First-principles data

| Compound | Symmetry | Case | Method | Calculated gap between the highest occupied and lowest unoccupied levels [eV] |
|---|---|---|---|---|
| Bi$_{3}$Te$_{2}$Se | P$\bar{3}$m1, No. 164 | bismuth-site indium (site 2 of 3), 1 out of 18 | HSE | 0.000 |